Ti5B6 (Cmmm), Hf substituting for Ti (site 3 of 3), 1 in 20 / r²SCAN+SOC / near-Fermi-level density of states (DOS, window half-width ≈ 0.4 eV): 0.435 states/eV per atom
SnAgMg (F4̄3m) / r²SCAN / near-Fermi-level density of states (DOS, window half-width ≈ 0.4 eV): 0.328 states/eV per atom
GaNi₂La₂ (Cmmm), Va_Ni×, supercell size: 30 atoms / r²SCAN+rVV10 / near-Fermi-level density of states (DOS, window half-width ≈ 0.4 eV): 0.753 states/eV per atom
InPd (Pm3̄m), Ti_In, 1 of 16 replaced / HSE / near-Fermi-level density of states (DOS, window half-width ≈ 0.4 eV): 0.353 states/eV per atom
NbHf₂TiO₈ (Cmm2) / OFR2 / near-Fermi-level density of states (DOS, window half-width ≈ 0.4 eV): 0.302 states/eV per atom / spin polarization ratio near the Fermi energy: 64.26 % / maximum spin magnetic moment on a single atom: 0.553 μ_B
W₃NbS₈ (Pm), Bi_S (site 7 of 8), 1 of 32 replaced / HSE06+D3(BJ) (remark: doubtful: this method may have relaxed the cell to another structure than the given one) / near-Fermi-level density of states (DOS, window half-width ≈ 0.4 eV): 0.130 states/eV per atom
NiNbHfGe₂ (C2/m), Al_Ni, 1 of 6 replaced / HSE12s / near-Fermi-level density of states (DOS, window half-width ≈ 0.4 eV): 0.325 states/eV per atom
CuCo₂Ta (P4/mmm) / HISS / near-Fermi-level density of states (DOS, window half-width ≈ 0.4 eV): 0.163 states/eV per atom
Al₃FeTi₃Si₂ (P31m), Va_Si×, supercell size: 27 atoms / r²SCAN / near-Fermi-level density of states (DOS, window half-width ≈ 0.4 eV): 0.716 states/eV per atom
Pd₃Y₄Ge (Pmm2), Va_Y× (next to 4 Ge and 3 Pd), supercell size: 32 atoms / r²SCAN+SOC / near-Fermi-level density of states (DOS, window half-width ≈ 0.4 eV): 0.626 states/eV per atom
Ag₈As (I4/mmm), Zn_Ag (next to 11 Ag and 1 As), 1 of 24 replaced / r²SCAN / near-Fermi-level density of states (DOS, window half-width ≈ 0.4 eV): 0.293 states/eV per atom
CoFeB₂ (Amm2), Ni_Co, 16.7% Ni-doped, at a (100) biaxial strain of +2% (ordered structure's axes) / BLYP / near-Fermi-level density of states (DOS, window half-width ≈ 0.4 eV): 0.630 states/eV per atom / spin polarization ratio near the Fermi energy: -17.35 % / total spin magnetic moment of the cell: 4.796 μ_B / maximum spin magnetic moment on a single atom: 0.965 μ_B
MoSi2-type PdTi₂ (I4/mmm), Ta_Ti, 1 of 18 replaced / GGA-PBEsol / near-Fermi-level density of states (DOS, window half-width ≈ 0.4 eV): 0.781 states/eV per atom
IrMn₃Ti₃Hf (Pmmm) / r²SCAN (remark: doubtful) / near-Fermi-level density of states (DOS, window half-width ≈ 0.4 eV): 0.675 states/eV per atom / spin polarization ratio near the Fermi energy: -69.04 % / Voigt–Reuss–Hill shear modulus: 77.47 GPa / VRH Young's modulus: 199.2 GPa / maximum spin magnetic moment on a single atom: 1.447 μ_B / energy of mixing ΔE_mix (reference states: Hf₄Mn₃Ir and Ti₄Mn₃Ir, both in space group Pmmm): 24.88 meV atom⁻¹
WTaS₄ (R3m), Bi_S (site 4 of 4), 1 of 16 replaced / HSE06+D3(BJ) / near-Fermi-level density of states (DOS, window half-width ≈ 0.4 eV): 0.165 states/eV per atom
PdRh₆Ru (P4/mmm), Rh_Pd×, supercell size: 32 atoms / GGA-PBEsol / near-Fermi-level density of states (DOS, window half-width ≈ 0.4 eV): 1.225 states/eV per atom
A15 PtNb₃, Pb_Nb, dopant: Pb, 16.7% / GGA-PBEsol / near-Fermi-level density of states (DOS, window half-width ≈ 0.4 eV): 0.865 states/eV per atom
AgPt₉Mg₂ (P4/mmm), Cu_Mg, 1 of 4 replaced / rev-vdW-DF2 / near-Fermi-level density of states (DOS, window half-width ≈ 0.4 eV): 0.818 states/eV per atom
NaInGe (F-43m), Hg substituting for Na, 1 in 8 / r²SCAN+SOC / near-Fermi-level density of states (DOS, window half-width ≈ 0.4 eV): 0.148 states/eV per atom
yttrium dicarbide (C2/m), B_C (next to 1 C), 1 of 16 replaced / HSE12 / near-Fermi-level density of states (DOS, window half-width ≈ 0.4 eV): 0.146 states/eV per atom
MoSc₆As₂ (P6̄2m) / HSE / near-Fermi-level density of states (DOS, window half-width ≈ 0.4 eV): 0.414 states/eV per atom
IrTaHf₂ (P4/mmm) / optB88-vdW / near-Fermi-level density of states (DOS, window half-width ≈ 0.4 eV): 0.850 states/eV per atom
ordered Ta₁.₅Nb₁.₅WC₂ (P3m1), B_C (next to 3 Nb and 3 W), 1 of 16 replaced / GGA-PBEsol / near-Fermi-level density of states (DOS, window half-width ≈ 0.4 eV): 0.391 states/eV per atom
A15 AuTa₃ / WC / near-Fermi-level density of states (DOS, window half-width ≈ 0.4 eV): 1.122 states/eV per atom
Ni₁₆La₇ (Fmm2), Co_Ni (6-fold site), 1 of 32 replaced / r²SCAN / near-Fermi-level density of states (DOS, window half-width ≈ 0.4 eV): 0.659 states/eV per atom
ZnHf₄N₃ (P6₃/mmc) / GGA-PBEsol / near-Fermi-level density of states (DOS, window half-width ≈ 0.4 eV): 0.351 states/eV per atom
Al₄InAu₃Ca₂ (P4̄m2), In_Ca×, supercell size: 30 atoms / HSE12s / near-Fermi-level density of states (DOS, window half-width ≈ 0.4 eV): 0.353 states/eV per atom
Ni3AuO (Pm-3m) / GGA-PBEsol / near-Fermi-level density of states (DOS, window half-width ≈ 0.4 eV): 1.372 states/eV per atom
ordered ZnGa₁.₅Al₁.₂₅In₀.₂₅ (C2/m) / r²SCAN / near-Fermi-level density of states (DOS, window half-width ≈ 0.4 eV): 0.341 states/eV per atom / energy of mixing ΔE_mix (reference states: Zn₂Ga₃Al₃ and Zn₂Ga₃In₃, both in space group Immm): 25.40 meV atom⁻¹
PtIn5 (P21/m) / HSE / near-Fermi-level density of states (DOS, window half-width ≈ 0.4 eV): 0.345 states/eV per atom
TaTiGe (P31m), Zr_Ti, 1 of 9 replaced / r²SCAN / near-Fermi-level density of states (DOS, window half-width ≈ 0.4 eV): 0.707 states/eV per atom
Al3C (R-3m), Si substituting for Al (12-fold site), 1 in 21 / TASK / near-Fermi-level density of states (DOS, window half-width ≈ 0.4 eV): 0.190 states/eV per atom